First-principles data

Within ωB97M-V//ωB97X-D3(BJ), the gas-phase dissociation CH2FCF2 → CH2=CF2 + F (parent molecule: 1,1,2-trifluoroethyl radical) (remark: not checked against measurements) is found to have a 0 K bond dissociation energy of 1.96 eV. Within ωB97M-V//ωB97X-D3(BJ), the gas-phase dissociation Ta(NtBu)(OH)3⁺ → Ta(OH)3⁺ + NtBu (remark: not checked against measurements) is found to have a reaction energy for dissociation at 0 K of 4.03 eV. Hf on Sr's site in cubic SrTiO3 in Pm-3m was studied in DD-RSH-CAM, where its photoluminescence linewidth at 300 K for recombination of a valence-band hole with the defect in charge state +1 equals 0.75 eV. Within ωB97M-V//ωB97X-D3(BJ), the gas-phase ion-pair formation e⁻ + AuCl(PMe3) → Au(PMe3)⁺ + Cl⁻ + e⁻ (remark: not checked against measurements) is found to have a thermochemical onset at 0 K of 6.66 eV. Within r2SCAN meta-GGA, the H-H pair (H_i–H_i) in rock-salt magnesium oxide (charge 0, C3v symmetry, local vibrational mode: the 2nd highest of 4, a hindered rotation of H2, far from harmonic, 2-fold degenerate) (remark: the structure may be metastable in r2SCAN; the structure changed as it relaxed) is found to have a modal KE fraction on the other defect H of 0.78 and a mode kinetic energy fraction on one of the two defect H atoms of 0.21. Within ωB97X-D3(BJ), the gas-phase insertion pathway from HfF4 + SiCl2 to Hf(SiCl2F)F3 is found to have a bond length r(Hf–F) (reactant 1, reacting bond) of 1.90 Å, a Mayer bond order of the reacting Hf-F bond in the first reactant of 0.98 and a Hirshfeld atomic charge on hafnium in reactant 1 of 1.07 e. An O atom (bonded to 1 In and 3 Zn; 3.30 Å from the defect) at an O vacancy (charge 0; the missing O was bonded to 2 In and 3 Zn; nearest metals Zn at 2.0 Å, In at 2.0 Å, Zn at 2.1 Å, In at 2.2 Å and Zn at 2.5 Å) in amorphous In-Zn oxide (In:Zn = 1:2) was studied in HSE06 on r²SCAN geometries (remark: such values missed their lab check; a learned potential made the glass; it may ionize in a larger cell), where its C_Q(¹⁷O) equals 4.27 MHz. The reaction InCH3(g) → InCH3* (adsorption of a growth species) on GaN (000-1) surface, 2×2, Ga adatoms, otherwise adsorbate-free (1.05 nm² cell) was studied in r²SCAN+rVV10 (remark: not checked against measurements; a bond of the slab itself opens), where its adsorption energy E(surface + adsorbate) − E(surface) − E(free adsorbate) equals -2.99 eV. Within r²SCAN+rVV10, tetragonal (P42/nmc) Hf0.5Zr0.5O2 with Sc on 12.5% of the cation sites and Ta on 12.5% of the cation sites (stress-free, one quasi-random Hf12Zr12Sc4Ta4O64 cell) (remark: this method missed its lab check) is found to have a ΔE relative to the polar Pca2_1 phase of 51.3 meV per formula unit. A Si atom (bonded to N and 3 C) of intact adsorbed SiMe3(NMe2) on (101) facet of SiO2 in the α-cristobalite phase capped with 4.9 F per nm² (coverage 0.61 per nm²) was studied in HSE06 ΔSCF on r²SCAN+rVV10 geometries (remark: its lab check passed, but had no case like this), where its Si 2p3/2 core-electron binding energy (CEBE) from the adsorbate-free substrate's vacuum level on a scale anchored to one measured line equals 107.21 eV and its Si 2p3/2 relative binding energy (substrate line set to zero) equals -2.63 eV. Within r²SCAN+rVV10, P(OMe)3 adsorbed on hydroxylated α-Al2O3(0001), with 15.3 bridging OH per nm² (coverage 0.73 per nm², intact) is found to have a minimum H-bond length, surface O-H···O (H···acceptor distance) of 1.86 Å and a maximum adsorption-induced C–O bond length change of 0.011 Å. Within r²SCAN on HSE06 geometries, O on the N site (O_N) in β-silicon nitride in No. 176 (charge -2, spin 1/2, on the N site with 3 Si at a mean 1.74 Å, about C1 symmetry, nucleus: Si with 4 N at 1.71 to 1.74 Å, 5.1 Å from the atom with the most spin) (remark: this charge is never the stable one; the isotropic part lacks core polarization) is found to have a Fermi-contact hyperfine coupling a for silicon-29 of -31.5 MHz and an anisotropic part b of the silicon-29 hyperfine interaction (where A∥ = a + 2b) of -1.61 MHz. the reaction CH3NH2* → CH3* + NH2* on Si/Ti-terminated C54-TiSi2(131) (axes a < b < c) was studied in rev-vdW-DF2 (remark: this method missed its lab check), where its activation energy from the adsorbed reactant equals 1.83 eV and its apparent activation energy relative to the gas-phase reactant equals 0.20 eV. An O atom (of a hydroxyl; neighbours Ga at 1.87 Å (which has 3 O), In at 2.18 Å (5 O); H at 0.984 Å; 0.98 Å from the defect) at an O vacancy holding two H (charge +2; as one H on metal and a hydroxyl; the missing O was bonded to 3 In and 1 Ga; nearest metals Ga at 1.9 Å, In at 2.3 Å, In at 2.4 Å, In at 2.6 Å and In at 3.5 Å) in amorphous InGaZnO4 of low density (5.53 g/cm³) was studied in r²SCAN ΔSCF (remark: a learned potential made the glass; includes a lasting rearrangement of the glass; without the cell's charged background, about 0.2 eV higher per unit of positive charge), where its O 1s chemical shift in binding energy, referenced to the average of all O sites in the defect-free film equals 1.39 eV. Within optB88-vdW//rev-vdW-DF2, CH2CHCHCH2* → CH2CHCHCH* + H* on Ru(10-15) (remark: the same calculation in rev-vdW-DF2 missed its lab check) is found to have an activation energy from the adsorbed reactant of 0.98 eV and an apparent activation energy relative to the gas-phase reactant of -2.07 eV. Within HSE06 ΔSCF on r²SCAN geometries, the Ni-B pair (Ni_i–B_Si) in diamond cubic silicon in No. 227 (charge -1, atom: B with 1 Ni at 2.02 Å and 4 Si at 2.03 to 2.14 Å, part of the defect) (remark: such values missed their lab check, which had only other elements; one k-point can split like atoms by about 0.3 eV) is found to have a B 1s core-level shift with respect to B_Si in the -1 charge state of 0.24 eV. A hydroxyl's O at interstitial H (charge +1) in amorphous phase of In-Ga-Zn-O with 5:1:3 cation stoichiometry was studied in LAK ΔSCF on r²SCAN geometries (remark: a learned potential made the glass; without the cell's charged background, about 0.2 eV higher per unit of positive charge; some sites aren't minima in HSE06; some sites include a lasting rearrangement of the glass), where its avg. ΔBE(O 1s) (16 sites, vs. mean O BE of the defect-free film) equals 1.55 eV, its O 1s core-level binding energy shift relative to the O average in the defect-free film (minimum over 16 sites) equals 0.81 eV, its highest of 16 site-resolved oxygen 1s binding-energy shifts, with the oxygen mean in the defect-free film taken as zero equals 2.19 eV, its chemical shift of the O 1s binding energy with respect to its average in the defect-free film, averaged over the 6 O atoms bound to 2 In and 1 Zn equals 1.56 eV and its O 1s BE shift vs. the defect-free film's O mean (average of the 5 sites with 3 In as bonded neighbors) equals 1.53 eV. A surface F atom (bonded to 2 In; 0.5 Å below the surface's top heavy atom; one of 9 alike) of In2O3(111) (bixbyite, fluorinated, F coverage 10.1 nm⁻²) was studied in r²SCAN on r²SCAN+rVV10 geometries (remark: one of several forms of this termination), where its Bader charge on F in the ground state equals -0.74 e, its F Bader charge (core-hole state, incl. hole charge) equals -0.01 e and its peak-to-peak variation of the initial-state fluorine 1s shift among like atoms equals 0.99 eV. Within optB88-vdW//rev-vdW-DF2, the reaction Mo((CH3)3CN)2* → Mo(CH3C(CH2)(CH3)N)((CH3)3CN)* + H* on Mo(321) (remark: the same calculation in rev-vdW-DF2 missed its lab check) is found to have an activation energy from the adsorbed reactant of 0.55 eV. Within r²SCAN ΔSCF, a Si atom (bonded to 3 O at 1.59 to 1.74 Å and 1 Si at 2.36 Å; 1.4 Å from the defect's centre; 2.9 Å into the amorphous SiO2 from the electrode's outer plane) at an O vacancy (3.8 Å into the amorphous SiO2 from the electrode's outer plane) in a stack of amorphous SiO2 film with TiN(001) top and bottom electrodes and 1.7 × 10¹⁴ cm⁻² of extra oxygen (remark: atoms' shifts narrowly missed their lab check; one small model of the interface; the frozen core made Si's shifts 12% too large in test molecules) is found to have a defect-induced shift in the Si 2p binding energy of the same atom of -0.60 eV. a Si-centred dangling bond with mixed Si₂Ge back-bonding in HfO2/SiO2/Si0.75Ge0.25(001) strained to Si (0.4 Å into the Si0.75Ge0.25 from interface 1, the upper (001) face of Si0.75Ge0.25 against SiO2, total charge 0, reaction: Si• + H2 → Si-H + H) was studied in HSE06 + transition-state theory with a kT/h prefactor (remark: one path at one site in one model; the released atom ends up bonded, not free; this method missed its lab check), where its log10(k_forward [s⁻¹]), ZPE included, at 125 °C equals -2.0 and its log10(k_forward [s⁻¹]), ZPE included, at 400 °C equals 4.3. Within PBE0-D3(BJ)//ωB97X-D3(BJ), the gas-phase ion-pair formation e⁻ + acnac → CH3NCCHC(O)CH3⁺ + CH3⁻ + e⁻ (parent molecule: the neutral radical of the 4-methylamino-3-penten-2-onato ligand) (remark: not checked against measurements) is found to have a thermochemical onset at 0 K of 9.79 eV. Mn solute substituting for Ta at the edge dislocation with Burgers vector 1/2⟨111⟩ in tantalum in No. 229 (Burgers vector 1/2⟨111⟩, line along ⟨112⟩, glide plane (110), one defect per 8.0 Å of line) was studied in DFT (PBEsol) (remark: the same calculation in r2SCAN missed its lab check), where its binding energy to the dislocation (positive = attractive) equals 0.73 eV. Within PBE0-D3(BJ)/SMD//B3LYP-D4, the aqueous-phase reaction between NH3 and Si(OH)3(NHSiH3) forming SiH3(NH2) and Si(OH)3(NH2) (undissociated molecules at 1 mol/L in pure water, no explicit solvent) (remark: checked against only a few measurements) is found to have a free energy of reaction ΔG_r (T = 25 °C) of 7.0 kJ/mol.